Computed values

LaYGaSi (Amm2, no. 38); r2SCAN; mean Bader basin volume (La): 25.0 Å³; mean Bader basin volume (Y): 18.7 Å³; mean Bader basin volume (Ga): 26.3 Å³; mean Bader basin volume (Si): 30.0 Å³
AgBi2VO6 (R3, no. 146); r2SCAN; mean Bader basin volume (Ag): 18.6 Å³; mean Bader basin volume (Bi): 18.3 Å³; mean Bader basin volume (V): 6.7 Å³; mean Bader basin volume (O): 13.0 Å³
CaMgB12 (P4/mmm, no. 123); r2SCAN; mean Bader basin volume (Ca): 13.1 Å³; mean Bader basin volume (Mg): 6.9 Å³; mean Bader basin volume (B): 10.0 Å³
TaFeB3 (Cmcm, no. 63); r2SCAN; mean Bader basin volume (Ta): 10.8 Å³; mean Bader basin volume (Fe): 9.4 Å³; mean Bader basin volume (B): 7.8 Å³
Ta3B2As (P6_3/mmc, no. 194); r2SCAN; mean Bader basin volume (Ta): 12.8 Å³; mean Bader basin volume (B): 12.4 Å³; mean Bader basin volume (As): 19.8 Å³
EuCu5Al7 (Imm2, no. 44); r2SCAN; mean Bader basin volume (Eu): 18.1 Å³; mean Bader basin volume (Cu): 17.3 Å³; mean Bader basin volume (Al): 12.6 Å³
spinel CoRh2O4; r2SCAN+U; mean Bader basin volume (Co): 11.7 Å³; mean Bader basin volume (Rh): 11.5 Å³; mean Bader basin volume (O): 10.7 Å³
Ba2Sr13 (P-1, no. 2); r2SCAN; mean Bader basin volume (Ba): 53.1 Å³; mean Bader basin volume (Sr): 57.3 Å³
MgZrCuAu (F-43m, no. 216); r2SCAN; mean Bader basin volume (Mg): 5.7 Å³; mean Bader basin volume (Zr): 14.6 Å³; mean Bader basin volume (Cu): 20.0 Å³; mean Bader basin volume (Au): 29.4 Å³
TaNiIr (Cmcm, no. 63); r2SCAN; mean Bader basin volume (Ta): 12.9 Å³; mean Bader basin volume (Ni): 11.7 Å³; mean Bader basin volume (Ir): 19.5 Å³
Ni8Pd (I4/mmm, no. 139); r2SCAN; mean Bader basin volume (Ni): 10.6 Å³; mean Bader basin volume (Pd): 14.5 Å³
Ba3Pd7In2 (R-3m, no. 166); r2SCAN; mean Bader basin volume (Ba): 24.8 Å³; mean Bader basin volume (Pd): 21.7 Å³; mean Bader basin volume (In): 18.3 Å³